As2Cl2CrZn3 in Cmm2, #35 was studied in HSEsol, where its largest on-site spin moment equals 3.488 μ_B.
Within HSE06@PBE, Au2In2O3S3 in C2, #5 ((100) biaxial strain, ε_∥ = +2%, ε_⊥ = 0) is found to have a calculated minimum direct energy gap of 1.351 eV.
NiTi2 in Fm-3m, #225 was studied in vdW-DF-C09, where its density of states within about 0.2 eV of the Fermi energy equals 1.730 states/eV per atom.
O5TaV in P2_1/m, #11 (+1.2% shear, axes [100] and [010]) was studied in optB88-vdW (remark: doubtful: the cell may not be fully relaxed), where its CBM effective mass equals 1.61 m₀.
disodium carbonate (Na2CO3) in P6_3/mmc, #194 ((0001) biaxial strain, ε = +1.5%) was studied in PBE (remark: doubtful), where its directional harmonic mean hole mass ⟨1/m_h*⟩⁻¹ equals 2.241 m₀.
Within PBE, GeO8Si2Sn in P2/m, #10 ((001) biaxial strain, ε = +1.2%) is found to have a ΔE vs. the undeformed cell of 3.175 meV per atom and a mean in-plane stress σ_∥ (positive = tensile) of 4.617 GPa.
Within PBEsol, ordered Ga0.75Al0.25N in Cm, #8 is found to have a shortest center-to-vertex distance in the Ga coordination polyhedron of 1.935 Å and a longest Ga–X distance (X = first-shell neighbor) of 1.960 Å.
Within r2SCAN, ordered W0.375Mo0.625N in P-6m2, #187 (at 4 GPa) is found to have a density of states within about 0.4 eV of the Fermi energy of 0.357 states/eV per atom.
Within PBEsol, Ba2CoMoO6 in Fm-3m (+2% biaxial strain in the (001) plane) is found to have a magnetic moment of 0.30 μB per atom.
AgHgAsTe3 in Cc was studied in PBEsol (remark: doubtful), where its CBM effective mass equals 0.19 m₀.
GaN2Sb in P3m1, #156 was studied in PBEsol, where its calculated minimum direct energy gap equals 0.689 eV.
CrTaNbC3 in P3m1 was studied in MACE-MPA-0 (machine-learned potential), where its bulk modulus equals 308 GPa.
Within HSE06@PBE, InAlO3 in C2/m is found to have a calculated minimum direct energy gap of 3.810 eV.
ordered MgS0.5Te0.5 in P3m1, #156 ((11-20) biaxial strain, ε = +1%) was studied in PBEsol, where its a-axis length equals 4.299 Å, its unit-cell edge length c equals 7.005 Å, its ρ_calc equals 3.116 g/cm³, its avg. NN distance r_NN equals 2.540 Å, its shortest center-to-vertex distance in the Te coordination polyhedron equals 2.720 Å and its longest Te–X distance (X = first-shell neighbor) equals 2.807 Å.
A sheet of Ti2SSe3 was studied in r2SCAN, where its density of states within about 0.2 eV of the Fermi energy equals 0.198 states/eV per atom.
Cr2Li3Zn3 in P4mm, #99 ((001) biaxial strain, ε = +1%) was studied in SevenNet-l3i5 (machine-learned potential) (remark: doubtful: it relaxed to a cell whose proportions differ from the given one's by over 8%), where its atomic volume equals 15.3 A^3/atom.
InAl4BN6 in Cm (at 3 GPa) was studied in HSE06@PBE, where its calculated energy band gap equals 3.56 eV.
Within SevenNet-l3i5 (machine-learned potential), NaCl-type tin antimonide ((001) biaxial strain, ε = +2.4%) (remark: without LO-TO splitting) is found to have a top zone-centre optical mode of 47 cm^-1.
Within PBEsol, CNTaW in Pmm2, #25 is found to have a bulk modulus of 384 GPa.
InNi2Sb in Fm-3m, #225 (at 8 GPa) was studied in MACE-MPA-0 (machine-learned potential), where its atomic volume equals 15.4 A^3/atom.
Within LDA, GeSb2S4 in I-4m2 is found to have a lowest zone-centre optic mode frequency (negative when imaginary) of -158.8 cm^-1.
Ba2YTaO6 in Fm-3m was studied in PBE (remark: without LO-TO splitting), where its top zone-centre optical mode equals 795 cm^-1.
Al3As2P in I-4m2, #119 was studied in PBE (remark: without LO-TO splitting), where its top zone-centre optical mode equals 416 cm^-1.
Within SevenNet-l3i5+D3(BJ) (machine-learned potential), BiFeLaO6Sc in R3, #146 ((0001) biaxial strain, ε = +2.4%) is found to have a ΔE vs. the undeformed cell of 12.53 meV per atom and a mean in-plane stress σ_∥ (positive = tensile) of 6.555 GPa.